First-principles data

Task: estimate the hybrid DFT (HSE06) result for In substituting for Tl in Li2AgTlCl6 in R3 (1 in 4).
Answer: theoretical highest occupied to lowest unoccupied eigenvalue gap 2.680 eV

Task: estimate the DD-RSH-CAM result for a neutral Pb_i center in PbVO3Cl in No. 62 (48-atom supercell).
Answer: theoretical highest occupied to lowest unoccupied eigenvalue gap 3.723 eV, net magnetic moment of the simulation cell (spin only) 2 μB and max. atomic spin moment ms 0.830 μB

Q: What does hybrid DFT (HSE06) give for an Au_Si center in wurtzite-stannite Cu2HgSiS4 (1 out of 4) (remark: doubtful: the run may have ended in a false, metastable or unconverged electronic or spin state)?
A: The theoretical highest occupied to lowest unoccupied eigenvalue gap is 0.000 eV.

Task: estimate the hybrid DFT (HSE06) result for a neutral H_i center in RbKSn2Bi2 in No. 156 (24-atom supercell).
Answer: theoretical highest occupied to lowest unoccupied eigenvalue gap 0.000 eV

Task: estimate the DFT-PBEsol result for a Se_Sb center (next to 1 Al and 3 In) in In5AlAs4Sb2 in No. 1 (1 out of 4).
Answer: theoretical highest occupied to lowest unoccupied eigenvalue gap 0.000 eV

Q: What does r2SCAN+rVV10 give for a Mn_Si center in Bi2Si3O9 in No. 176 (1 out of 6)?
A: The theoretical highest occupied to lowest unoccupied eigenvalue gap is 0.944 eV.

Task: estimate the WC result for an Ag_Ta center in cubic perovskite potassium metatantalate (12.5% Ag doping).
Answer: theoretical highest occupied to lowest unoccupied eigenvalue gap 0.000 eV

Task: estimate the AM05 result for palladium diselenide (PdSe2) in No. 61.
Answer: theoretical highest occupied to lowest unoccupied eigenvalue gap 0.000 eV

Q: What does DD-r2SCANH give for a Ca_K center in CsK2ScP2O8 in No. 164 (1 out of 4) (remark: doubtful: the k-mesh, or the interpolation on it, may be too coarse)?
A: The theoretical highest occupied to lowest unoccupied eigenvalue gap is 0.633 eV.

Q: What does HSE12s give for a C_P center in Ga4Al2N5P in No. 8 (1 out of 6)?
A: The theoretical highest occupied to lowest unoccupied eigenvalue gap is 0.000 eV.

Task: estimate the r2SCAN+rVV10 result for a Se_P center (site 1 of 2) in In6P2As3Sb in No. 1 (1 out of 4).
Answer: theoretical highest occupied to lowest unoccupied eigenvalue gap 0.000 eV

Q: What does hybrid DFT (HSE06) give for a Bi_Hg center in Cu2HgSnTe4 in No. 121 (1 out of 4)?
A: The theoretical highest occupied to lowest unoccupied eigenvalue gap is 0.000 eV.

Task: estimate the hybrid DFT (HSE06) result for a neutral V_C center (site 2 of 3) in SnSi5C6 in No. 115 (48-atom supercell).
Answer: theoretical highest occupied to lowest unoccupied eigenvalue gap 0.000 eV and max. atomic spin moment ms 0.000 μB

Q: What does rVV10 give for Ga3Al2N2P3 in I-4m2?
A: The theoretical highest occupied to lowest unoccupied eigenvalue gap is 0.044 eV.

Q: What does hybrid DFT (HSE06) give for an Al_Zn center (6-fold site) in Zn2VO4 in No. 74 (1 out of 8)?
A: The theoretical highest occupied to lowest unoccupied eigenvalue gap is 0.000 eV, the net magnetic moment of the simulation cell (spin only) is 5 μB and the max. atomic spin moment ms is 1.064 μB.

Q: What does vdW-DF2 give for a Hg_Na center in NaLiZnTe2 in No. 156 (1 out of 9)?
A: The theoretical highest occupied to lowest unoccupied eigenvalue gap is 0.000 eV.

Q: What does DFT (r2SCAN) give for a Ni_Pb center in pyrite-type plumbic oxide (1 out of 8)?
A: The theoretical highest occupied to lowest unoccupied eigenvalue gap is 0.113 eV.

Task: estimate the hybrid DFT (HSE06) result for a neutral V_Sb center (site 2 of 3) in Ga3AlAsSb3 in No. 1 (32-atom supercell).
Answer: theoretical highest occupied to lowest unoccupied eigenvalue gap 0.000 eV

Q: What does PBEsol+D3(BJ) give for a neutral La vacancy in BaLaNO in Pca21 (32-atom cell)?
A: The theoretical highest occupied to lowest unoccupied eigenvalue gap is 0.000 eV.

Q: What does DFT (LDA) give for ZrSn3S7Se in No. 1?
A: The theoretical highest occupied to lowest unoccupied eigenvalue gap is 0.073 eV.

Task: estimate the DD-r2SCANH result for an Ir_V center in tetragonal lanthanum orthovanadate (1 out of 6).
Answer: theoretical highest occupied to lowest unoccupied eigenvalue gap 2.801 eV

Task: estimate the r2SCAN+rVV10 result for Cu2HgGeS3Te in Cm.
Answer: theoretical highest occupied to lowest unoccupied eigenvalue gap 0.188 eV

Q: What does HSE06+D3(BJ) give for a neutral V_Hf center (site 2 of 2) in Hf2Zr2TiSe10 in No. 156 (45-atom supercell)?
A: The theoretical highest occupied to lowest unoccupied eigenvalue gap is 0.000 eV.

Task: estimate the DFT (r2SCAN) result for an Al_Sn center (site 1 of 4) in Sn4GeS4Se in No. 8 (1 out of 12).
Answer: theoretical highest occupied to lowest unoccupied eigenvalue gap 0.000 eV